{"formula": "InZr6Al", "sg": "No. 123", "xc": "DFT (PBEsol)", "average DOS within approximately ±0.2 eV of the Fermi level [states/eV per atom]": 0.773, "Voigt–Reuss–Hill shear modulus [GPa]": 55.94, "Young's modulus (Voigt–Reuss–Hill average) [GPa]": 142.7, "elastic modulus C11 [GPa]": 151.6, "elastic modulus C12 [GPa]": 83.08, "elastic modulus C13 [GPa]": 82.68}
{"formula": "1T-ZrTe2", "case": "+2% uniaxial strain along [11-20]", "xc": "BEEF-vdW", "average DOS within approximately ±0.2 eV of the Fermi level [states/eV per atom]": 0.283, "Fermi velocity averaged over the Fermi surface [10⁵ m/s]": 3.931, "E_strain [meV atom⁻¹]": 2.069, "applied uniaxial stress (σ > 0 for tension) [GPa]": 1.114}
{"formula": "RhPt2Zn", "sg": "No. 65", "case": "-4.5% biaxial strain in the (001) plane", "xc": "r2SCAN meta-GGA", "remark": "doubtful", "average DOS within approximately ±0.2 eV of the Fermi level [states/eV per atom]": 0.737}
{"formula": "Sc2Zn3Ge", "sg": "No. 166", "xc": "HSE06 hybrid DFT", "average DOS within approximately ±0.2 eV of the Fermi level [states/eV per atom]": 0.441, "Voigt–Reuss–Hill shear modulus [GPa]": 46.79, "Young's modulus (Voigt–Reuss–Hill average) [GPa]": 117.9, "elastic modulus C11 [GPa]": 163.8, "elastic modulus C12 [GPa]": 53.79, "elastic modulus C13 [GPa]": 63.93}
{"formula": "anti-NiAs-type NbN", "xc": "DFT (PBEsol)", "average DOS within approximately ±0.2 eV of the Fermi level [states/eV per atom]": 0.206, "Fermi velocity averaged over the Fermi surface [10⁵ m/s]": 4.706}
{"formula": "V6Pd2CuAu", "sg": "No. 38", "case": "-3% uniaxial strain along [001], other dimensions held", "xc": "HSE06 hybrid DFT", "average DOS within approximately ±0.2 eV of the Fermi level [states/eV per atom]": 0.531, "E_strain [meV atom⁻¹]": 9.179, "applied uniaxial stress (σ > 0 for tension) [GPa]": -7.444}
{"formula": "TiNbSe4", "sg": "No. 10", "case": "+1% biaxial strain in the (001) plane", "xc": "HSE06+D3(BJ)", "average DOS within approximately ±0.2 eV of the Fermi level [states/eV per atom]": 0.351, "E_strain [meV atom⁻¹]": 1.882, "half-trace of the in-plane stress tensor (compression negative) [GPa]": 1.547}
{"formula": "CsCl-type InLa", "sg": "No. 221", "xc": "HSE06 hybrid DFT", "average DOS within approximately ±0.2 eV of the Fermi level [states/eV per atom]": 0.323, "Fermi velocity averaged over the Fermi surface [10⁵ m/s]": 5.256}
{"formula": "SrCu2Cd", "sg": "No. 166", "xc": "DFT (PBEsol)", "average DOS within approximately ±0.2 eV of the Fermi level [states/eV per atom]": 0.419, "Fermi velocity averaged over the Fermi surface [10⁵ m/s]": 7.693, "Voigt–Reuss–Hill shear modulus [GPa]": 20.11, "Young's modulus (Voigt–Reuss–Hill average) [GPa]": 53.26, "elastic modulus C11 [GPa]": 110.7, "elastic modulus C12 [GPa]": 67.66}
{"formula": "WPtCu", "sg": "P-6m2", "xc": "r2SCAN+SOC", "average DOS within approximately ±0.2 eV of the Fermi level [states/eV per atom]": 0.395, "Fermi velocity averaged over the Fermi surface [10⁵ m/s]": 5.692}
{"formula": "SrRhFeB2", "sg": "No. 119", "xc": "HSE06 hybrid DFT", "remark": "doubtful: a missing or small moment may come from starting with too little spin, or none", "average DOS within approximately ±0.2 eV of the Fermi level [states/eV per atom]": 0.187}
{"formula": "L10 VIr", "sg": "P4/mmm", "xc": "PBEsol+D3(BJ)-ATM", "average DOS within approximately ±0.2 eV of the Fermi level [states/eV per atom]": 1.050, "Fermi velocity averaged over the Fermi surface [10⁵ m/s]": 4.638}
{"formula": "Sc3MgGa2", "sg": "P4/mmm", "xc": "DFT (PBEsol)", "average DOS within approximately ±0.2 eV of the Fermi level [states/eV per atom]": 0.647, "Voigt–Reuss–Hill shear modulus [GPa]": 36.87, "Young's modulus (Voigt–Reuss–Hill average) [GPa]": 94.19, "elastic modulus C11 [GPa]": 90.86, "elastic modulus C12 [GPa]": 63.56, "elastic modulus C13 [GPa]": 60.88}
{"formula": "CaRh2ZnSi", "sg": "No. 107", "case": "at 5 GPa", "xc": "DFT-LDA", "average DOS within approximately ±0.2 eV of the Fermi level [states/eV per atom]": 0.232}
{"formula": "CaIr2O6", "sg": "No. 162", "xc": "DFT-LDA", "average DOS within approximately ±0.2 eV of the Fermi level [states/eV per atom]": 0.846, "near-EF spin polarization [%]": 60.29, "largest atomic spin magnetic moment [Bohr magnetons]": 0.412}
{"formula": "ZrNb2C2", "sg": "No. 166", "case": "on the lattice of TaNb2C2", "xc": "r2SCAN+D3(BJ)+SOC", "average DOS within approximately ±0.2 eV of the Fermi level [states/eV per atom]": 0.238}